Computed values

A Si vacancy in MoSi₂ (molybdenum disilicide) in I4/mmm was studied in DFT-PBEsol (remark: the same calculation in r2SCAN missed its lab check on diffusion in compounds; may not be converged with the cell's size), where its effective energy of formation of the defect at 300 °C, stoichiometric crystal equals 2.37 eV.
Within DFT-PBEsol, the Nb vacancy in C40-NbSi₂(101̄2) (Si termination) (ideal cut, lowest-energy termination) (remark: not checked against measurements; may depend on the cell's size; may include the magnetism of the slab's underside; this ideal face wouldn't be stable in equilibrium) is found to have an effective formation energy (stoichiometric bulk reference, 300 °C) of 1.39 eV.
the Pd adatom on the Si-terminated PdSi(100) surface (MnP structure) (ideal cut) was studied in DFT-PBEsol (remark: not checked against measurements; its lowest form is Pd on Si's site plus Si adatom; a lower form of the defect may exist; may not be converged with the cell's size; another, rearranged cut of this plane is lower; this ideal face wouldn't be stable in equilibrium), where its effective formation energy (stoichiometric bulk reference, 300 °C) equals 0.53 eV.